Computed values

With N12, we obtain for Zr substituting for Y in YAu8Al2 (C2/m) (1 in 4) a N(E) within ~0.4 eV of E_F of 0.306 states/eV per atom.
With rVV10, we obtain for As at the Si position (AsSi) (next to 2 C) in tetragonal Si4C (I4_1/amd) (1 in 40) a N(E) within ~0.4 eV of E_F of 0.138 states/eV per atom.
Calculations on tetragonal La2PdCu3Zn4 (P-4m2) with DFT (r2SCAN) yield a N(E) within ~0.4 eV of E_F of 0.639 states/eV per atom.
Calculations on rhombohedral WSi4C5 (R3m) with GFN1-xTB (tight binding) yield a N(E) within ~0.4 eV of E_F of 0.156 states/eV per atom.
Calculations on TaV2Pt (Ama2) with AM05 yield a N(E) within ~0.4 eV of E_F of 1.193 states/eV per atom.
With DFT-PBEsol, we obtain for AgIn5 (I4/mcm) a N(E) within ~0.4 eV of E_F of 0.402 states/eV per atom.
With DFT-PBEsol, we obtain for Zr substituting for Sc in Sc2Pt5Ge (Pbam) (1 in 8) a N(E) within ~0.4 eV of E_F of 0.556 states/eV per atom.
Calculations on the neutral Ir vacancy (VIr) in tetragonal BaCaIr2N2 (P-4m2) (24-atom cell) with DFT-PBEsol yield a N(E) within ~0.4 eV of E_F of 0.281 states/eV per atom.
With r2SCAN+D3(BJ), we obtain for orthorhombic CdHgO2 (Pmmn) a N(E) within ~0.4 eV of E_F of 0.285 states/eV per atom.
Calculations on a neutral Pd antisite on the Cu site (PdCu) (next to 4 Cu and 8 Pt) in tetragonal Pt2PdCu3 (P4/mmm) (54-atom cell) with DFT-PBEsol yield a N(E) within ~0.4 eV of E_F of 1.039 states/eV per atom.
Calculations on La5Y3Bi4As2Te2 (Cm) with DFT (r2SCAN) yield a N(E) within ~0.4 eV of E_F of 0.329 states/eV per atom and a La4Bi2AsTe–Y4Bi2AsTe mixing energy (P2/m endmembers as reference) of 21.91 meV atom⁻¹.
With DFT (LDA), we obtain for La2Ag2SiSn (P3m1) a N(E) within ~0.4 eV of E_F of 0.282 states/eV per atom.
Calculations on orthorhombic Fe3Ni5 (Cmmm) with EV93 yield a N(E) within ~0.4 eV of E_F of 0.764 states/eV per atom, a spin polarisation in the vicinity of the Fermi level of -59.82 % and a maximum local spin moment of 2.800 μB.
Calculations on trigonal Hf3S2Te4 (P3m1) with HISS (remark: doubtful) yield a N(E) within ~0.4 eV of E_F of 0.077 states/eV per atom.
With v2-sregTM, we obtain for Hf2Ta2WC5 (R-3m) a N(E) within ~0.4 eV of E_F of 0.294 states/eV per atom.
With rSCAN, we obtain for a neutral Ta vacancy (next to 5 Pd and 9 Ta) in Ta3Pd2 (I4/mmm) (25-atom cell) a N(E) within ~0.4 eV of E_F of 0.746 states/eV per atom.